Computed values

aqueous Si–H oxidation of SiHF<sub>2</sub>-H with peracetic acid as the oxidant, 3 additional explicit water molecules, 1 M etchant, stepwise oxidation by DLPNO-CCSD(T)/CBS//B3LYP-D4 plus ωB97M-V/SMD solvation (remark: this method missed its lab check) -> Gibbs energy of activation at 25 °C taken as the largest increase from the reactants or any preceding minimum 75.3 kJ/mol, log10 k (Eyring, per bond, k in s⁻¹, 25 °C, 1 M etchant) -0.4
the aqueous oxidation of the Si-Ge bond of Si(GeH3)(OH)2-GeH3 (a cluster model of SiGe) by H2O2 with HCl, 3 further explicit waters, etchant at 1 mol/L, its parts already together, multistep oxidation by r2SCAN-D4/SMD//B3LYP-D4 (remark: this method missed its lab check; ωB97M-V's barriers for Ge and SiGe are far above those from measured etch rates) -> Gibbs energy of activation at 25 °C taken as the largest increase from the reactants or any preceding minimum 50.8 kJ/mol, base-10 logarithm of the per-bond Eyring rate in s⁻¹ at 25 °C and a pre-associated etchant concentration of 1 mol L⁻¹ 3.9
reaction in which HF<sub>2</sub>⁻, accompanied by NH<sub>4</sub>⁺, splits the Si–N bond of the silicon nitride model fragment Si(OH)<sub>3</sub>-NHSiH<sub>3</sub> in an aqueous medium, associative route in 1 M pre-associated etchant with 3 extra explicit solvent waters by r2SCAN-D4/SMD//B3LYP-D4 (remark: this method missed its lab check; ωB97M-V's Si-N barriers are far below those from measured etch rates) -> Gibbs energy of activation at 25 °C taken as the largest increase from the reactants or any preceding minimum 47.1 kJ/mol, base-10 logarithm of the per-bond Eyring rate in s⁻¹ at 25 °C and a pre-associated etchant concentration of 1 mol L⁻¹ 4.5
attack by HF(aq) on the SiON model cluster Si(NHSiH<sub>3</sub>)(OSiH<sub>3</sub>)(OH)-OSiH<sub>3</sub> with rupture of the Si–O bond, microsolvated by 3 extra waters, 1 mol/L etchant, associative route by ωB97M-V/SMD//B3LYP-D4 (remark: this method missed its lab check) -> Gibbs energy of activation at 25 °C taken as the largest increase from the reactants or any preceding minimum 55.3 kJ/mol, log10 k (Eyring, per bond, k in s⁻¹, 25 °C, 1 M etchant) 3.1, log10 of the bimolecular Eyring rate constant per bond (L mol⁻¹ s⁻¹, 25 °C, dilute limit) 3.1
aqueous-phase scission of the silicon–oxygen bond in SiF<sub>3</sub>-OSi(OSiH<sub>3</sub>)<sub>3</sub> (a molecular model for SiO<sub>2</sub>) by the OH⁻ ion, microsolvated by 3 extra waters, 1 mol/L etchant, associative route by PBE0-D3(BJ)/SMD//B3LYP-D4 (remark: this method missed its lab check) -> Gibbs energy of activation at 25 °C taken as the largest increase from the reactants or any preceding minimum 68.7 kJ/mol, log10 k (Eyring, per bond, k in s⁻¹, 25 °C, 1 M etchant) 0.8
aqueous cleavage of the Zr-O bond of Zr(OH)3-OSi(OH)3 (a cluster model of a silicate of Zr) by acid hydrolysis with H3O⁺, hydrolytic pathway, 1 M etchant, 3 added explicit waters by LC-ωPBE-D3(BJ)/SMD//B3LYP-D4 (remark: this method missed its lab check; the metal has fewer neighbors than in many solids, so may react far more easily than its film; the metal may hold too few waters; ωB97M-V's barriers on metals are below measured ones; forms with a further bridge, which can be much lower, were left out) -> Gibbs energy of activation at 25 °C taken as the largest increase from the reactants or any preceding minimum 59.8 kJ/mol, log10 k (Eyring, per bond, k in s⁻¹, 25 °C, 1 M etchant) 2.3
the aqueous cleavage of the Si-N bond of Si(OSi(OH)3)(OH)2-NHSiH3 (a cluster model of nitride with silica on it) by H3PO4, 3 further explicit waters, etchant at 1 mol/L, associative path by ωB97M-V/C-PCM//B3LYP-D4 (remark: this method missed its lab check; ωB97M-V's Si-N barriers are far below those from measured etch rates) -> Gibbs energy of activation at 25 °C taken as the largest increase from the reactants or any preceding minimum 27.8 kJ/mol, log10 k (Eyring, per bond, k in s⁻¹, 25 °C, 1 M etchant) 7.9
dimer opening by HF<sub>2</sub>⁻ in water at the Si-Si bond of Si(OH)-Si (silicon cluster model: Si9 cage from Si(100), H-terminated), microsolvated by 3 extra waters, 1 mol/L etchant, associative route by LC-ωPBE-D3(BJ)/SMD//B3LYP-D4 (remark: this method missed its lab check) -> Gibbs energy of activation at 25 °C taken as the largest increase from the reactants or any preceding minimum 64.5 kJ/mol, log10 k (Eyring, per bond, k in s⁻¹, 25 °C, 1 M etchant) 1.5